First-principles data

Mo atom dissolved interstitially in amorphous GeSe, defect charge +6, E_F at mid-gap, mean over cells (lowest-energy site in each) | PBEsol on r²SCAN geometries (remark: not checked against measurements; a learned potential made the glass) | heat of solution relative to bulk Mo 2.97 eV | formation energy with μ_Mo set to the energy of an isolated Mo atom -4.14 eV
tetragonal Nb4N3 (I4/mmm, tetragonal), Nb-site Ge, lowest of the nonequivalent sites, elemental-reference or zero-vacancy-energy bounds for the rich limits, equilibrium with other compounds disregarded | optB86b-vdW on r²SCAN geometries (remark: not checked against measurements) | Ge impurity formation energy in the Nb-rich limit, referenced to bulk Ge 2.99 eV | Ge impurity formation energy in the N-rich limit, referenced to bulk Ge 0.98 eV
cubic AlOs (Pm-3m, cubic), Os-site Ru, rich limits from the elemental reference phases or the onset of spontaneous vacancy formation, neglecting secondary compound phases | optB86b-vdW on r²SCAN geometries (remark: not checked against measurements) | Ru impurity formation energy in the Os-rich limit, referenced to bulk Ru -0.51 eV | Ru impurity formation energy in the Al-rich limit, referenced to bulk Ru -1.25 eV
trigonal ditantalum nitride (P-31m, trigonal), Br interstitial, most stable site, Br next to 6 Ta and 3 N, host Ta/N displaced off the lattice sites, Br taken from HBr with release of H2 | r²SCAN+rVV10 on rescaled r²SCAN geometries (remark: not checked against measurements; the lowest interstitial has a host atom off its site, which may take a high barrier to reach; in the undisturbed crystal it would dissolve less, bind to vacancies more strongly and perhaps move faster; the small cell strains the interstitial, raising its energy) | solution energy E_sol excluding zero-point energy 7.97 eV | ΔE_sol (with r2SCAN ZPE correction) 7.99 eV